Formula & Case & Functional & Remark & per-cell infrared absorption intensity for light polarized normal to the surface [km/mol] \\
\hline
Q³ α-cristobalite SiO$_2$(101) surface (4.9 SiOH nm⁻²) & band of the Si-O stretch of O bonded to Hf and Si (mixed with the Hf-O stretch of O bonded to Hf and Si; one mode per cell) at the reacting site before the step O-HfBr3* + H2O → O-HfBr2(OH)* + HBr (earlier: HfBr4 binds at O-H and loses Br as HBr), slab model with a cell area of 1.6 nm² & r2SCAN+rVV10 & not checked against measurements & 390 \\